Computed values

compound & symmetry & functional & volume [Å³/atom] \\
\hline
K2EuSi4O10F & No. 11 & r²SCAN & 15.1 \\
LiCo5Se8 & No. 216 & r²SCAN & 18.0 \\
CsMoCl6 & No. 160 & r2SCAN+U+rVV10 & 31.7 \\
Rb2Ag4S3 & No. 12 & r²SCAN & 24.3 \\